Calculated properties

Formula, Method, Remark, Result
"cubic NaBr (110)/orthorhombic Sc2Te3 (001) stack, lattice match 2", r²SCAN+rVV10 with HSE06 band edges, -, valence band offset ΔEv (positive if lower in Sc2Te3) -3.24 eV; conduction band offset ΔEc (positive if lower in Sc2Te3) 1.77 eV
cubic LiI (100)/cubic RbH (100) stack, r²SCAN+rVV10 with HSE06 band edges, -, valence band offset ΔEv (positive if lower in RbH) -1.11 eV; conduction band offset ΔEc (positive if lower in RbH) -0.0500 eV
monoclinic HfZrO4 (001) [ferroelectric hafnia (100)]/cubic K2Pt (110) stack, r²SCAN+rVV10 with HSE06 band edges, -, valence band offset ΔEv (positive if lower in K2Pt) -2.82 eV; conduction band offset ΔEc (positive if lower in K2Pt) 1.08 eV
"cubic Mg2Ge (110)/cubic Ge (110) stack, lattice match 3", r²SCAN+rVV10 with HSE06 band edges, -, valence band offset ΔEv (positive if lower in Ge) -0.323 eV; conduction band offset ΔEc (positive if lower in Ge) -0.573 eV
orthorhombic AlGaN2 (010) [wurtzite (10-10)]/hexagonal ZnO (10-10) stack, r²SCAN+rVV10 with HSE06 band edges, -, valence band offset ΔEv (positive if lower in ZnO) 0.304 eV; conduction band offset ΔEc (positive if lower in ZnO) 2.17 eV
Fm-3m KCl(100) on P42/mnm TiO2(100), r²SCAN+rVV10 with HSE06 band edges, -, valence band offset ΔEv (positive if lower in TiO2) 0.416 eV; conduction band offset ΔEc (positive if lower in TiO2) 3.63 eV
"antifluorite Na2O (111)/trigonal CaMg2N2 (10-11) stack, lattice match 2", r²SCAN+rVV10 with HSE06 band edges, -, valence band offset ΔEv (positive if lower in CaMg2N2) -1.91 eV; conduction band offset ΔEc (positive if lower in CaMg2N2) -1.62 eV
"F-43m AlP(110) on P2/c GdTaO4(010), fit 2", r²SCAN+rVV10 with HSE06 band edges, 4f levels left out, valence band offset ΔEv (positive if lower in GdTaO4) 3.71 eV; conduction band offset ΔEc (positive if lower in GdTaO4) 0.377 eV